| Formula | Symmetry | Theory | Result |
|---|---|---|---|
| monoclinic Na3Mg2UTe6 | C2/m, monoclinic | r2SCAN+rVV10 shifted to the HSE06 gap | refractive index extrapolated to infinite wavelength 2.85; electronic dielectric constant 8.11; optical constant n at 589 nm 3.03; Δn (long-wavelength limit) 0.256; double refraction for 589 nm light 0.578; threshold energy for direct absorption of 1 per micrometer 1.39 eV |
| MgTaIrZn | F-43m | r2SCAN shifted to the HSE06 gap | refractive index extrapolated to infinite wavelength 5.21; electronic dielectric constant 27.2; optical constant n at 589 nm 7.22; threshold energy for direct absorption of 1 per micrometer 1.27 eV; calculated energy difference ΔE (absorption onset minus band gap) 0.94 eV; threshold energy for direct absorption of 10 per micrometer 1.27 eV |
| tetragonal Cu2ZnZrS4 | I-42m, tetragonal | r2SCAN shifted to the HSE06 gap | refractive index extrapolated to infinite wavelength 2.70; electronic dielectric constant 7.30; optical constant n at 589 nm 3.02; Δn (long-wavelength limit) 0.074; double refraction for 589 nm light 0.120; threshold energy for direct absorption of 1 per micrometer 2.43 eV |
| monoclinic AgPuO(PO4) | C2/c, monoclinic | r2SCAN shifted to the HSE06 gap | refractive index extrapolated to infinite wavelength 1.91; electronic dielectric constant 3.63; optical constant n at 589 nm 1.98; Δn (long-wavelength limit) 0.311; double refraction for 589 nm light 0.424; threshold energy for direct absorption of 1 per micrometer 3.11 eV |